crystal	space group	system	theory	remark	result	measured
orthorhombic WTi2Ge3	Amm2	-	DFT-LDA	-	density of states within about 0.2 eV of the Fermi level 0.524 states/eV per atom	-
epsilon-Bi2O3	Pccn	+1% uniaxial strain along [100]	GW (G₀W₀@r2SCAN)	-	calculated band gap 3.27 eV	unstrained Bi2O3 (α): band gap 2.85 eV (indirect)
tetragonal Ga3PAs2	I-4m2	-	DFT (PBEsol)	-	shear modulus (Hill average) 46.36 GPa; Young's modulus (Hill average) 115.1 GPa; elastic constant C11 144.1 GPa; elastic constant C12 25.58 GPa; elastic constant C13 52.44 GPa	-
tetragonal Sr2Zn3Ga4Pb	P-4m2	+0.8% uniaxial strain along [110]	r2SCAN meta-GGA	-	density of states within about 0.2 eV of the Fermi level 0.325 states/eV per atom; energy relative to the unstrained cell 0.202 meV/atom; uniaxial stress, positive in tension 0.623 GPa	-
rhombohedral BaLa2Ir	R-3m	-0.5% biaxial strain in the (0001) plane	r2SCAN+SOC	-	volume 41.2 Å³/atom	-
tetragonal Ti3VCo4	P4/mmm	-	MACE-MPA-0 (machine-learned potential)	-	elastic constant C44 58.70 GPa; Poisson's ratio (Hill average) 0.410	-
triclinic PN2Br5	P1	-	DFT-LDA	doubtful	hole mass (harmonic mean over directions) 1.976 m_e	-
orthorhombic MgCu2SiSe4	Pmn21	-	r2SCAN meta-GGA	-	hole mass (harmonic mean over directions) 0.535 m_e	-
triclinic Ag2HgSiSeTe3	P1	-	DFT (PBEsol)	-	lattice constant a 7.062 Å; lattice constant b 7.228 Å; lattice constant c 9.251 Å; density 6.491 g/cm³; mean distance to the nearest neighbour 2.536 Å	-
hexagonal Zr6CrSb2	P-62m	-0.5% uniaxial strain along [1-100]	HSE06 hybrid DFT	-	calculated band gap 0.00 eV	-
monoclinic Pb3ZrSn2O9	Cm	-	DFT (PBEsol)	-	energy of formation -1.86 eV/atom	-
tetragonal V4FeTe4	I4/m	-	mBEEF	doubtful: it includes the strain energy of another functional's geometry	energy of formation -0.34 eV/atom	-